Computed values

Calculations on the complex formed by a C-on-O substitution and a C-on-O substitution (C_{O}–C_{O}) in bixbyite In2O3 [Ia-3, cubic] with HSE (remark: a level of C_O–C_O may be missing) yield a binding energy (positive if they attract) (C_O(+2) + C_O(+2) → C_O–C_O(+4)) of 3.06 eV and a binding energy (positive if they attract) (C_O(+2) + C_O(+2) + 2 e⁻ → C_O–C_O(+2)) of 5.18 eV.

With r²SCAN, we obtain for the (001) surface of LaMnIrGe2 [I-4m2] (ending in half a plane of La over Ge) a moment within spheres of topmost atoms (Mn) of 3.53 μB.

Calculations on a Sb monovacancy (V_{Sb}) in ordered Ga0.5Al0.5Sb [P-4m2, tetragonal] with r²SCAN+rVV10 with HSE06 band edges yield a transition level above valence band (+1/0) of 0.45 eV, a transition level below conduction band (+1/0) of 0.65 eV, a transition level above valence band (0/-1) of 0.60 eV, a transition level below conduction band (0/-1) of 0.50 eV, a transition level above valence band (-1/-2) of 0.65 eV and a transition level below conduction band (-1/-2) of 0.45 eV.

With HSE, we obtain for a Mg-on-Hf substitution (Mg_{Hf}) in o-HfO2 [Pca21, orthorhombic] a net spin moment (charge -2) of 0 μB.